| formula | symmetry | system | method | surface energy [J/m²] |
|---|---|---|---|---|
| AgAu2TaTe4 | P-42m | (102) surface | r²SCAN+rVV10 | 0.55 |
| InSi23(211) surface | #223 | - | r2SCAN meta-GGA | 1.06 |
| Pb2YGe(010) surface | #63 | - | r2SCAN meta-GGA | 0.22 |
| AlCaLiN2(001) surface | #2 | - | r2SCAN meta-GGA | 1.57 |